Computed values

HfSiO4 in I41/amd, vacancy of Hf next to interstitial H, charge 0, spin 1/2, about C1 symmetry, nucleus: Si with 4 O at 1.60 to 1.70 Å, 1.7 Å from the atom with the most spin by HSE06 (remark: this charge is never the stable one) -> net spin on the atom (in its Voronoi cell) -0.005 electrons, net s spin on the atom (in its PAW sphere) -0.004 electrons, net p spin on the atom (in its PAW sphere) -0.009 electrons, net d spin on the atom (in its PAW sphere) 0.002 electrons
ZrCu2Cd in Fm-3m, r2SCAN structure by LAK + Boltzmann transport with a constant relaxation time (remark: the same calculation in r2SCAN missed its lab check on Hall coefficients for a constant mean free path) -> ordinary weak-field Hall coefficient at 295 K (negative if electron-like) 0.933 ×10⁻¹⁰ m³/C
hexafluorobutadiene adsorbed on a free monolayer of WSe2, not dissociated, surface concentration 0.66E14 cm-2 by HSE06-D3//r2SCAN+rVV10 (remark: not checked against measurements) -> adsorption energy (negative if bound) -0.48 eV
the reaction Co(Me-amd)2* → Co(Me-amd)* + Me-amd* on Al/Co-terminated CoAl(110), Me-amd: N,N'-dimethylacetamidinate by harmonic transition-state theory on rev-vdW-DF2 (remark: this method missed its lab check on barriers; DFT didn't follow the whole path) -> log10 of the forward rate constant in s⁻¹ (200 °C) 8.3, log10 of the forward rate constant in s⁻¹ (300 °C) 9.1, log10 of the forward rate constant in s⁻¹ (400 °C) 9.6, log10 of the backward rate constant in s⁻¹ (300 °C, per site at unit coverages) 7.1, log10 of the reaction probability per collision from the gas (300 °C) 0.0
amorphous SiO2 with a free OH coverage of 1.4 per nm², ligand transfer O* + Hhfac → O-H* + hfac*, which hands hfac to a top Si atom (originally bonded to 4 O), 1.45 nm^2 surface supercell by ωB97M-V//r2SCAN+rVV10 (remark: not checked against measurements; a higher saddle may lie on the way; one patch of a glass that a learned potential made; other bonds change too; the barrier may be largely the molecule's release from another site; the site is in a strained three-membered ring; the surface is metastable, as it has a lower form) -> reverse barrier 1.54 eV
the gas-phase dissociation Co(CO)(NO)(CNMe) → Co(CO)(NO) + CNMe, CNMe: methyl isocyanide by ωB97M-V//ωB97X-D3(BJ) (remark: not checked against measurements; spin-contaminated) -> bond dissociation energy at 0 K 1.46 eV
the gas-phase abstraction MoO2Br2 + H → MoO2Br + HBr by PBE0-D3(BJ)//ωB97X-D3(BJ) (remark: the same calculation in ωB97M-V missed its lab check on activation energies; a far lower saddle may exist) -> activation enthalpy at 298 K (from separated reactants, doublet path) 19.2 kJ/mol
Au_2 on Ru(0001)-(2×2)-O (0.25 ML, hcp sites), best structure from the search, no reaction with the substrate by r2SCAN+rVV10 (remark: this method missed its lab check; the slab's magnetism may be an artefact) -> binding energy per atom against isolated adatoms (positive if bound) 0.07 eV, energy to detach one atom as an isolated adatom 0.15 eV, energy per atom relative to the bulk metal 0.53 eV, binding energy per atom against free atoms (positive if bound) 3.29 eV
low-density a-InGaZnO4 model with ρ = 5.24 g·cm⁻³, O atom (of a hydroxyl; neighbours Ga at 1.96 Å (which has 4 O), Zn at 2.04 Å (5 O), In at 2.52 Å (6 O); H at 0.984 Å; 0.98 Å from the defect) at interstitial H (charge +1; as a hydroxyl; nearest metals Ga at 2.4 Å, Zn at 2.5 Å, In at 2.9 Å, Zn at 2.9 Å and Zn at 3.0 Å) by r²SCAN (remark: such values missed their lab check; a learned potential made the glass; includes a lasting rearrangement of the glass) -> quadrupole coupling C_Q of ¹⁷O -5.18 MHz, field-gradient asymmetry η 0.71
(22-45) TB in WC-type MoP by r²SCAN (remark: not checked against measurements) -> grain boundary energy 1.900 J/m², excess volume per area 0.29 Å
an isolated pair of neutral Ge and Sr atoms, lowest electronic state found, relative to the separate atoms by scalar-relativistic ωB97M-V (remark: not checked against measurements) -> interaction energy (0.3 Å apart) 7845.2 eV, interaction energy (0.35 Å apart) 5280.5 eV, interaction energy (0.4 Å apart) 3684.0 eV, interaction energy (0.45 Å apart) 2624.4 eV, interaction energy (0.5 Å apart) 1930.7 eV, interaction energy (0.6 Å apart) 1082.5 eV
gaseous Sn(tBu)(NMe2)3, name: (tert-butyl)tris(dimethylamido)tin by ωB97M-V//ωB97X-D3(BJ) -> N 2p share of the orbital emptied by vertical ionization 78 %, H 1s share of the orbital emptied by vertical ionization 18 %, root-mean-square radius of the orbital emptied by vertical ionization 2.3 Å
amorphous In-Ga-Zn oxide (In:Ga:Zn = 1:3:2), In atom (bonded to 5 O; 2.95 Å from the defect) at an O vacancy holding two H (charge +2; as one H on metal and a hydroxyl; the missing O was bonded to 1 In, 1 Ga and 2 Zn; nearest metals Ga at 1.7 Å, Zn at 2.1 Å, Zn at 2.3 Å, In at 2.8 Å and Ga at 3.5 Å) by r²SCAN (remark: such values missed their lab check, which had only other elements; a learned potential made the glass) -> quadrupole coupling C_Q of ¹¹⁵In -294 MHz, field-gradient asymmetry η 0.71
amorphous InGaZnO_x (In/Ga/Zn molar ratio 10/1/1), Zn atom (bonded to 5 O; 2.34 Å from the defect) at an O vacancy holding two H (charge +2; as one H on metal and a hydroxyl; the missing O was bonded to 2 In, 1 Ga and 1 Zn; nearest metals In at 2.1 Å, Zn at 2.2 Å, In at 2.2 Å, Ga at 2.4 Å and Ga at 3.7 Å) by r²SCAN (remark: such values missed their lab check; a learned potential made the glass) -> quadrupole coupling C_Q of ⁶⁷Zn 10.7 MHz, field-gradient asymmetry η 0.82
elemental silicon, Ar interstitial (Ar(i)), uncharged defects, concentration 1×10^20 cm^-3 by HSE06 (partly with r2SCAN force constants) + T-matrix and Boltzmann transport (remark: the same calculation in r2SCAN missed its lab check) -> lattice thermal conductivity at 200 K 143 W/(m K), lattice thermal conductivity at 400 K 71.6 W/(m K), lattice thermal conductivity at 600 K 49.5 W/(m K)
OSG network (SiCOH) of composition Si32C16O48H32 whose bridging units are 25% CH2, reaction Si-O + HBr → Si-Br + H-O of one molecule with one Si-O bond, for one representative 1.62 Å Si–O bond, attacked Si coordinated by 4 O, leaving O by 2 Si, Si–O–Si angle 144° by r2SCAN+rVV10 (remark: this method missed its lab check on reaction energies; the glass is a bond-switching model; the attacked bond doesn't fully break) -> reaction energy (from the free gas and the empty glass, negative if favourable) 0.86 eV
two-atom system of uncharged Mg and In in free space, magnesium projectile, indium target at rest, energies in the laboratory system, classical scattering by the repulsive branch of the lowest state identified by scalar-relativistic r2SCAN (remark: not checked against measurements) -> nuclear stopping cross section (at 121 eV) 130 eV Å², nuclear stopping cross section (at 364 eV) 235 eV Å², nuclear stopping cross section (at 1212 eV) 385 eV Å², nuclear stopping cross section (at 3635 eV) 549 eV Å²
monoclinic Hf0.5Zr0.5O2 (P21/c) alloyed with Lu and Nb at 12.5% and 12.5% of the metal sites, respectively, stress-free, Hf12Zr12Lu4Nb4O64 SQS supercell, one configuration by HSE06 (remark: not checked against measurements) -> calculated band gap (counting any defect levels) 4.46 eV
2×1-reconstructed Si(001), otherwise H-terminated, reaction CH3* + H* → CH4(g) (recombinative desorption) at the two atoms of one dimer (Ge-CH3 and Ge-H), periodic surface cell, 2.36 nm² by transition-state theory on ωB97M-V//r2SCAN+rVV10 (remark: r2SCAN+rVV10 missed its lab check on barriers) -> log10 of the rate constant of crossing the barrier in s⁻¹ (400 °C) -7.0, log10 of the rate constant of crossing the barrier in s⁻¹ (600 °C) -2.3, log10 of the rate constant of crossing the barrier in s⁻¹ (800 °C) 0.7, log10 of the rate constant of crossing the barrier in s⁻¹ (1000 °C) 2.7
Ga-O bond breaking by H3PO4(aq) in Ga2O3 modeled as a GaF2(H2O)-OGa(OH)2(H2O) cluster, with 3 extra explicit water molecules and 1 M etchant, route where the new group first attaches to the metal by LC-ωPBE-D3(BJ)/SMD//B3LYP-D4 (remark: this method missed its lab check; the metal has fewer neighbors than in many solids, so may react far more easily than its film; the metal may hold too few waters; ωB97M-V's barriers on metals are below measured ones; forms with a further bridge, which can be much lower, were left out) -> Gibbs energy barrier at 25 °C (largest rise from the reactants or any minimum reached first) 40.9 kJ/mol, log10 of the Eyring rate per bond in s⁻¹ (25 °C, 1 mol/L of etchant) 5.6
methyl-terminated OSG (SiCOH) with Me/Si = 1.0 (Si22C22O33H66 cell), one CO2 molecule by rev-vdW-DF2 on r2SCAN+rVV10 geometries (remark: not checked against measurements; the glass is a bond-switching model) -> solution energy at the lowest site (from the free gas, negative if bound, median over 5 cells) -0.30 eV
pristine platinum (111) substrate, C atom (in C3H9Si; bonded to 3 H and Si; one of 3 alike) of reacted SiMe3Cl (split into C3H9Si (on Pt) and Cl (on Pt)), surface concentration Γ = 0.94 nm⁻² by r2SCAN ΔSCF on r2SCAN+rVV10 geometries (remark: not checked against measurements; other products may be lower) -> core-level C 1s binding-energy shift (relative to C bonded to 3 H and Si in gaseous SiMe3Cl, after adding the adsorbate-free surface's work function) -1.46 eV, initial-state part of the C 1s shift (relative to C bonded to 3 H and Si in gaseous SiMe3Cl, after adding the adsorbate-free surface's work function) 0.58 eV, final-state (screening) part of the C 1s shift (relative to C bonded to 3 H and Si in gaseous SiMe3Cl, after adding the adsorbate-free surface's work function) -2.04 eV
the gas-phase dissociation BMe2(NCO) → BMe2 + NCO by ωB97M-V//ωB97X-D3(BJ) (remark: not checked against measurements) -> bond dissociation energy at 0 K 5.90 eV
Pt5TlSi in P4/mmm, after r2SCAN structural relaxation by r2SCAN with spin–orbit coupling + Boltzmann transport with a constant mean free path (remark: the same calculation in r2SCAN missed its lab check) -> apparent carrier density from the size of the mean Hall coefficient at 295 K 1.29 ×10²² cm⁻³, Hall mobility at 295 K per nm of mean free path 3.08 cm²/(V s)
cubic Y2O3 in Ia-3, vacancy of O, net spin 1 μB at charge +1 and 0 μB at charge 0 by HISS (remark: such values missed their lab check) -> vertical emission energy if radiative (electron capture at charge +1) 0.80 eV, vertical photoionization energy (electron release from charge 0) 2.43 eV
monoclinic hafnium(IV) oxide in P2_1/c, Mo interstitial (Mo(i)), net magnetization 0 μB (q = +6), 1 μB (q = +5) by DD-r2SCAN (remark: an unsure charge correction; the host also self-traps holes; such barriers missed their lab check, and real ones can be far lower) -> classical capture barrier from the configuration-coordinate curves (hole capture at charge +5) 0.03 eV, Marcus capture barrier (hole capture at charge +5) 0.03 eV
clean (100) surface of MgO, C atom (bonded to 3 H and C) of intact adsorbed acetic acid, surface concentration Γ = 0.71 nm⁻² by HSE06 ΔSCF on r2SCAN+rVV10 geometries (remark: not checked against measurements; at best metastable, as a reacted form is lower) -> core-level C 1s binding-energy shift (relative to C bonded to 3 H and C in gaseous AcOH) -0.63 eV
gas-phase DEA channel Pt(PF3)4 + e⁻ → Pt(PF3)3⁻ + PF3 by r2SCAN-D4//ωB97X-D3(BJ) (remark: not checked against measurements) -> thermochemical threshold energy at 0 K -0.44 eV
barium monogermanide in Cmcm, r²SCAN geometry, c < a < b setting by LAK -> product ρλ of resistivity and mean free path (constant mean free path, along a) 101 ×10⁻¹⁶ Ω m², product ρλ of resistivity and mean free path (constant mean free path, along b) 246 ×10⁻¹⁶ Ω m², product ρλ of resistivity and mean free path (constant mean free path, along c) 57.4 ×10⁻¹⁶ Ω m², product ρλ of resistivity and mean free path (constant mean free path, from the conductivity's mean over directions) 95.5 ×10⁻¹⁶ Ω m²
ZrNbP in Pnma, r²SCAN meta-GGA geometry, axes labelled c, a, b from longest to shortest by r²SCAN -> ballistic conductance per area (across the (001) plane) 0.398 ×10¹⁵ S/m², ballistic conductance per area (across the (100) plane) 0.407 ×10¹⁵ S/m², ballistic conductance per area (across the (010) plane) 0.351 ×10¹⁵ S/m², ballistic conductance per area (across the (110) plane) 0.366 ×10¹⁵ S/m², ballistic conductance per area (across the (101) plane) 0.406 ×10¹⁵ S/m², ballistic conductance per area (across the (011) plane) 0.356 ×10¹⁵ S/m²
splitting of chemisorbed CH3F into adsorbed CH3 and a fluorine adatom on Si-terminated Mo3Si(110) by RPBE//rev-vdW-DF2 (remark: a structure isn't fully relaxed; the reactant is unbound in this method, so this means little) -> activation barrier from the adsorbed reactant 0.87 eV
Ag2Te2O7 in Imma, r2SCAN structure, axes a < c < b by PBEsol (remark: it has a gap, or nearly one, in some functional, so may be no metal) -> ballistic conductance per area (across the (001) plane) 0.0476 ×10¹⁵ S/m², ballistic conductance per area (across the (100) plane) 0.0558 ×10¹⁵ S/m², ballistic conductance per area (across the (010) plane) 0.0685 ×10¹⁵ S/m², ballistic conductance per area (across the (110) plane) 0.0573 ×10¹⁵ S/m², ballistic conductance per area (across the (101) plane) 0.0543 ×10¹⁵ S/m², ballistic conductance per area (across the (011) plane) 0.0564 ×10¹⁵ S/m²